PET-OMat-S (machine-learned potential) run on HfThCl8 (hafnium thorium chloride) [I-4m2, #119], +1% biaxial strain in the (110) plane finished: strain energy Es = 0.734 meV/atom, half-trace of the in-plane stress tensor (compression negative) = 0.439 GPa
PBEsol run on Zn2Ga2O5 [R3m], +1.5% biaxial strain in the (10-10) plane finished: strain energy Es = 3.365 meV/atom, half-trace of the in-plane stress tensor (compression negative) = 3.286 GPa
r2SCAN run on CaBiAsO6 [P312], -0.5% biaxial strain in the (11-20) plane finished: strain energy Es = 0.352 meV/atom, half-trace of the in-plane stress tensor (compression negative) = -0.863 GPa
GFN1-xTB (tight binding) run on cubic VC, +2.25% shear strain between [110] and [001] finished: strain energy Es = 1.379 meV/atom, stress in shear = 2.204 GPa